r2SCAN+SOC gives the (100) facet of orthorhombic CdHg$_{2}$SSe$_{2}$ in Cmc2$_{1}$, orthorhombic (12.8 Å thick) (remark: doubtful: it includes the strain energy of another functional's geometry) a specific surface energy of 0.16 J/m2.
PBEsol predicts that triclinic NaNbO$_{7}$ScV in P1, triclinic has a volume per atom of 13.9 Å³/atom.
HSE06 predicts that the (101) facet of tetragonal ScTe$_{2}$Y$_{2}$ in P4/mbm, tetragonal (12.4 Å thick) has a density of states within about 0.2 eV of the Fermi energy of 0.636 states/eV per atom.
HSE06+D3 gives trigonal HfSe$_{6}$Sn$_{2}$ in P$\bar{3}$1m, trigonal a lattice parameter a of 6.588 angstrom, a cell parameter along the c axis of 6.417 angstrom, a density ρ of 6.125 g/cm^3, an average distance from each atom to its closest neighbor of 2.692 angstrom and a mean interlayer spacing ⟨d⟩ of 6.417 angstrom.
HSE06 predicts that Hg substituting for Zn (site 2 of 3) in CaMg2Zn9 in C2/m (1 in 27) has a substitution energy E$_{sub}$ of 0.13 eV.
optB88-vdW gives NbMoGe4 in C2/m a density of states within about 0.4 eV of the Fermi energy of 0.334 states/eV per atom.
N12 gives the (101) facet of tetragonal Cu$_{2}$GaLa$_{2}$ in P4/mbm, tetragonal (7.0 Å thick) a density of states within about 0.2 eV of the Fermi energy of 0.901 states/eV per atom.
r2SCAN gives substitutional N on the S site (N$_{\mathrm{S}}$) (site 2 of 2) in tetragonal S$_{2}$SeZn$_{3}$ in P$\bar{4}$m2, tetragonal (1 of 16 replaced) a substitution energy E$_{sub}$ of 3.53 eV.